According to GGA-PBEsol, SnSi5C6 in P3m1 (-2.4% biaxial strain in the (0001) plane) has a lowest zone-centre optic mode frequency (negative when imaginary) of 89.84 1/cm, a directionally averaged lattice thermal conductivity κL at 300 K of 186.7 W/mK, a basal-plane (⊥ c) lattice thermal conductivity at T = 300 K of 244.9 W/mK and an isotropic average of the lattice thermal conductivity tensor at 300 K in the absence of isotopic disorder of 232.7 W/mK.
At the HSE06+D3(BJ) level, TeO2 in Pmc2_1 shows a lowest zone-centre optic mode frequency (negative when imaginary) of -46.19 1/cm.